Computed values

| crystal | symmetry | system | theory | calculated Eg [eV] |
|---|---|---|---|---|
| orthorhombic Na2Pd3O4 | Immm | [001] axis strained by +2%, remaining dimensions unchanged | DD-RSH-CAM | 2.70 |
| orthorhombic Li3Ti3Ir3SnSi2 | Imm2 | +0.75% (100) biaxial strain | HSE06 | 1.79 |